Simulation summary

Compound & Symmetry & System & Method & Remark & Result \\
\hline
orthorhombic Ta₆RhPt₅ & Immm, no. 71 & - & r²SCAN & - & density of states within about 0.4 eV of the Fermi level 0.545 states/eV per atom \\
monoclinic Hf₂PtS₃Se₃ & Cm, no. 8 & two-dimensional crystal, thickness 1 layer & MS1 & - & calculated band gap 1.15 eV \\
monoclinic RbNbOBr₄ & C2, no. 5 & - & r2SCAN+D3(BJ) & - & lattice constant a 13.17 Å; lattice constant b 4.047 Å; lattice constant c 7.856 Å \\
Sc2IrAl & P4/mmm & (110) surface, 4.7 Å film & HSE06 & doubtful: it includes the strain energy of another functional's geometry & surface energy 1.53 J/m2 \\